DFT results

When C20H39N5O7 [No. 1] is calculated with HSE06, the computed least direct gap is 5.92 eV and the computed band gap with spin-orbit coupling is 5.92 eV.